Calculated properties

When SrPtGe3 (I4mm) (r2SCAN structure) is calculated with DFT (r2SCAN), the ⟨vF⟩ is 8.26 ×10⁵ m/s.
We ran hybrid DFT (HSE06) on Ir₂P (Fm3̄m, No. 225) (r2SCAN structure) (remark: the lattice has imaginary phonons at 295 K in one or more functionals) and found that its ⟨vF⟩ is 13.4 ×10⁵ m/s.
When Cs₅Cd₂Tl₁₁ (Amm2, No. 38) (r2SCAN structure, axes a < c < b) is calculated with DFT (r2SCAN), the ⟨vF⟩ is 6.64 ×10⁵ m/s.
We ran r²SCAN + spin-orbit coupling on YRh3 (P63/mmc) (r2SCAN structure) and found that its ⟨vF⟩ is 3.57 ×10⁵ m/s.
When MnP-type RhSb (r2SCAN structure, axes b < a < c) is calculated with hybrid DFT (HSE06), the ⟨vF⟩ is 6.69 ×10⁵ m/s.
We ran r²SCAN + spin-orbit coupling on ScNiGe (Pnma, No. 62) (r2SCAN structure, axes b < a < c) and found that its ⟨vF⟩ is 4.28 ×10⁵ m/s.
We ran DFT (r2SCAN) on YRhSi (Pnma, No. 62) (r2SCAN structure, axes b < a < c) and found that its ⟨vF⟩ is 3.98 ×10⁵ m/s.
We ran r²SCAN + spin-orbit coupling on LuRuB₄ (Pbam, No. 55) (r2SCAN structure, axes c < a < b) and found that its ⟨vF⟩ is 4.95 ×10⁵ m/s.
We ran DFT (r2SCAN) on L12 Mg₃In (Pm3̄m, No. 221) (r2SCAN structure) and found that its ⟨vF⟩ is 12.0 ×10⁵ m/s.
We ran LAK on Zr₅Pb₃Si (P6₃/mcm, No. 193) (r2SCAN structure) and found that its ⟨vF⟩ is 3.45 ×10⁵ m/s.
We ran hybrid DFT (HSE06) on ZrBr (R3̄m, No. 166) (r2SCAN structure) (remark: without dispersion, so weakly bound layers or chains may lie too far apart; its Fermi surface is small, so slight doping could change this greatly; it has a gap, or nearly one, in some functional, so may be no metal) and found that its ⟨vF⟩ is 1.75 ×10⁵ m/s.
We ran r²SCAN + spin-orbit coupling on BiPdSe (P2₁3, No. 198) (r2SCAN structure) and found that its ⟨vF⟩ is 4.11 ×10⁵ m/s.
When Ta₂Co (I4/mcm, No. 140) (r2SCAN structure) is calculated with DFT-PBEsol, the ⟨vF⟩ is 3.37 ×10⁵ m/s.
When Zr2PbC (P63/mmc) (r2SCAN structure) is calculated with LAK, the ⟨vF⟩ is 7.09 ×10⁵ m/s.
When Sn₄As₃ (R3̄m, No. 166) (r2SCAN structure) is calculated with DFT (r2SCAN) (remark: without dispersion, so weakly bound layers or chains may lie too far apart), the ⟨vF⟩ is 9.60 ×10⁵ m/s.
We ran DFT-PBEsol on Au₂TiAl (Fm3̄m, No. 225) (r2SCAN structure) (remark: the lattice has imaginary phonons at 295 K in one or more functionals) and found that its ⟨vF⟩ is 5.26 ×10⁵ m/s.
We ran DFT-PBEsol on Sc₂Ir (Fd3̄m, No. 227) (r2SCAN structure) and found that its ⟨vF⟩ is 1.26 ×10⁵ m/s.
We ran r²SCAN + spin-orbit coupling on Y₂CdGe₂ (P4/mbm, No. 127) (r2SCAN structure) and found that its ⟨vF⟩ is 5.37 ×10⁵ m/s.
When A15 Zr₃Au (r2SCAN structure) is calculated with r²SCAN + spin-orbit coupling, the ⟨vF⟩ is 3.76 ×10⁵ m/s.
We ran r²SCAN + spin-orbit coupling on K3Au5Tl (Imma) (r2SCAN structure, axes a < c < b) and found that its ⟨vF⟩ is 4.61 ×10⁵ m/s.
We ran DFT-PBEsol on Ni2ScAl (Fm-3m) (r2SCAN structure) and found that its ⟨vF⟩ is 5.19 ×10⁵ m/s.
When Y₄Co₃Ga₁₆ (P4/mmm, No. 123) (r2SCAN structure) is calculated with r²SCAN + spin-orbit coupling, the ⟨vF⟩ is 5.95 ×10⁵ m/s.
When Hf2SnC MAX phase (P63/mmc) (r2SCAN structure) is calculated with LAK, the ⟨vF⟩ is 8.27 ×10⁵ m/s.
We ran r²SCAN + spin-orbit coupling on La₃PbC (Pm3̄m, No. 221) (r2SCAN structure) and found that its ⟨vF⟩ is 4.44 ×10⁵ m/s.
When epsilon-TiH₂ (I4/mmm, No. 139) (r2SCAN structure) is calculated with DFT-PBEsol, the ⟨vF⟩ is 2.91 ×10⁵ m/s.
When Pt₅TlAs (P4/mmm, No. 123) (r2SCAN structure) is calculated with r²SCAN + spin-orbit coupling, the ⟨vF⟩ is 6.44 ×10⁵ m/s.
When Ca₄In₂N (I4₁/amd, No. 141) (r2SCAN structure) is calculated with r²SCAN + spin-orbit coupling, the ⟨vF⟩ is 4.94 ×10⁵ m/s.
We ran LAK on Hf₄CuP (P4/mcc, No. 124) (r2SCAN structure) and found that its ⟨vF⟩ is 3.47 ×10⁵ m/s.
When Zr5Sn3N (P63/mcm) (r2SCAN structure) is calculated with LAK, the ⟨vF⟩ is 3.33 ×10⁵ m/s.
We ran LAK on CaAu (Cmcm, No. 63) (r2SCAN structure, axes a < c < b) and found that its ⟨vF⟩ is 6.85 ×10⁵ m/s.
We ran DFT-PBEsol on LaAuAl (Pnma, No. 62) (r2SCAN structure, axes b < c < a) and found that its ⟨vF⟩ is 3.37 ×10⁵ m/s.
We ran LAK on Pd7Ga3 (C2/m) (r2SCAN structure, axes b < c < a) and found that its ⟨vF⟩ is 6.14 ×10⁵ m/s.